Calculated properties

free-standing (110)-oriented anatase TiO$_2$ film (I41/amd, 12 cation layers thick), after adsorption of 1 HF per 25 Å² on each of the two surfaces by HSE06 on r2SCAN+rVV10 geometries (remark: not checked against measurements; these methods wrongly put other TiO2 phases below rutile) → energy with respect to bulk rutile (P42/mnm) and gas-phase HF at 0 K -78.7 meV per cation, relative energy of the corresponding bulk phase (bulk rutile, P42/mnm, taken as zero) -91.7 meV per cation